First-principles data

DFT-r2SCAN run on Cd₃Ni₄Si (P4/mmm), at 9 GPa finished: calculated band gap Eg = 0.00 eV
PBEsol+DMFT run on RuBiO3 (Pm-3m), on the lattice of CrBiO3 finished: calculated band gap Eg = 0.00 eV
DD-r2SCANH run on Mg₂CuAlS₄ (I4̄2m), on the lattice of Mg2CuAlSe4 finished: calculated band gap Eg = 3.30 eV
LAK run on Sr₃RhC₃P₂N (Pm) finished: calculated band gap Eg = 0.28 eV
DFT (LDA) run on TaCo₃ (I4/mmm) finished: calculated band gap Eg = 0.00 eV
DFT-HSE06 run on Cs₃TaSe₄ (I4̄2m), at 1.5 GPa finished: calculated band gap Eg = 3.09 eV
DFT-HSE06 run on Zn₅CdGeO₈ (Immm), on the lattice of Zn5CdSnO8 finished: calculated band gap Eg = 2.18 eV
r2SCAN+D3(BJ) run on HfZr3S3Se5 (Cm) finished: calculated band gap Eg = 0.75 eV